Calculated properties

At the GGA-PBEsol level, Sr2As2O2S3 in C2/m (remark: doubtful) shows an electron effective mass of 0.38 mₑ.
At the GGA-PBEsol level, Bi2SnIn2 in C2/m shows an average volume per atom of 28.3 Å^3/atom.
At the GGA-PBEsol level, InScB2P4 in I-42m shows an average volume per atom of 16.5 Å^3/atom.
At the GGA-PBEsol level, BaAgS2 in P4/mmm shows a calculated band gap of 0.00 eV.
At the rVV10 level, SnBi2Se5 in P1 shows a density of 5.798 g/cm^3, a mean NN distance of 2.661 angstrom, a unit-cell edge length a of 6.411 angstrom, a b of 7.057 angstrom, a cell length c of 7.159 angstrom and a mean Bi-site bond distance (CN = 3) of 2.808 angstrom.
At the r2SCAN+SOC level, ZnCdCa2Te2Se2 in Pmm2 shows an electron effective mass of 0.21 mₑ.
At the HSE06 level, NiAuFe in I4mm (remark: without LO-TO splitting) shows a highest optical phonon frequency at Γ of 234 cm^-1.
According to r²SCAN, ordered MoGe0.5Si1.5 in C2 has a formation enthalpy of -0.26 eV atom⁻¹.
According to r2SCANh+SOC, InAl3P2Sb2 in P-4m2 has an average volume per atom of 25.9 Å^3/atom.
At the r²SCAN level, MgTiRhTl in F-43m shows an average volume per atom of 17.0 Å^3/atom.
At the HSE06+D3(BJ) level, Re2MoS3Se2Te in Cm shows a hole effective mass mh* harmonically averaged over directions of 1.135 mₑ.
At the PET-MAD-S 1.6 (machine-learned potential) level, Mg3CdS2Te2 in Pm shows a bulk elastic modulus of 44 GPa.
At the LDA level, Ba3SiS4O in R3m shows an average volume per atom of 26.3 Å^3/atom.
At the GGA-PBEsol level, ordered Al1.5In0.5S3 in R3 (with the lattice vectors of Sc3InS6) (remark: doubtful) shows a static dielectric constant of 27.8.
At the HSE06 level, MgZn4Se4Te in Cm shows a calculated band gap of 2.17 eV.
At the GGA-PBEsol level, MnCu2GeS4 in I-4 shows a magnetization M of 0.00 Bohr magnetons per atom.
At the WC level, ordered Mg0.5Zn0.5O in R3m (+1% (0001) biaxial strain) shows an electron effective mass of 0.24 mₑ.
At the PET-OMAD-S (machine-learned potential) level, HgZnZr2Sc8 in I4/mmm (uniaxial strain ∥ [110]: +2%, transverse dimensions constant) shows a lowest q = 0 optical phonon frequency ν_opt (minus sign if imaginary) of 58.23 cm^-1.
At the r²SCAN level, Mg2CaNP in P4/mmm shows a formation enthalpy of -0.98 eV atom⁻¹.
At the r2SCAN+D3(BJ) level, AlInS3 in C2/m (remark: without LO-TO splitting) shows a highest optical phonon frequency at Γ of 502 cm^-1.
According to r²SCAN, Al3Pt4La in R-3m has a lowest q = 0 optical phonon frequency ν_opt (minus sign if imaginary) of 67.43 cm^-1.
At the r²SCAN level, ordered HgS0.6Te0.4 in I-4m2 shows an average volume per atom of 29.6 Å^3/atom.
According to PBEsol+DMFT, NbCa3N3 in Cmcm has a calculated band gap of 0.71 eV.
At the PET-OMAD-S (machine-learned potential) level, RuCr4 in I4/m (remark: without LO-TO splitting) shows a highest optical phonon frequency at Γ of 301 cm^-1.
At the r2SCAN-L level, SnTi2 in P6_3/mmc (-1.5% (0001) biaxial strain) shows an average DOS within approximately ±0.2 eV of the Fermi level of 0.549 states/eV per atom, a ΔE vs. the undeformed cell of 8.914 meV/atom and an average in-plane stress (tensile positive) of -4.855 GPa.
At the HSE06 level, Al4GaInN3P3 in Cm shows a mean interatomic distance between gallium and its 2 nearest neighbouring atoms of 2.065 angstrom and a mean interatomic distance between indium and its 2 nearest neighbouring atoms of 2.187 angstrom.
According to GGA-PBEsol, IrAsTe in Pca2_1 has an electron effective mass of 0.65 mₑ.
According to PET-OMat-S (machine-learned potential), Bi2SnMg in I-42d has a Voigt–Reuss–Hill shear modulus of 9.33 GPa, a Young's modulus E in the Hill approximation of 25.35 GPa, an elastic modulus C11 of 35.33 GPa, an elastic modulus C12 of 26.99 GPa, an elastic modulus C13 of 26.34 GPa and an elastic modulus C33 of 38.78 GPa.
According to HSE06, ZnRhIrTa in I-4m2 (uniaxial strain ∥ [001]: +1.5%, transverse dimensions constant) has an average DOS within approximately ±0.2 eV of the Fermi level of 0.241 states/eV per atom, an average Fermi velocity of 8.528 10⁵ m/s, a ΔE vs. the undeformed cell of 3.693 meV/atom and a uniaxial stress (tension positive) of 5.304 GPa.
According to r²SCAN, K2Ti2O5 (potassium dititanate) in C2/m has a relative permittivity εr (electronic contribution, averaged over directions) of 3.346 and a direction-averaged n(0) of 1.829.
At the r²SCAN level, Mn2NiSr in R3m (remark: not the ground state) shows a lowest q = 0 optical phonon frequency ν_opt (minus sign if imaginary) of 73.98 cm^-1.
At the GGA-PBEsol level, NiPt2Fe in P4/mmm (-0.5% (001) biaxial strain) shows a magnetization M of 1.17 Bohr magnetons per atom.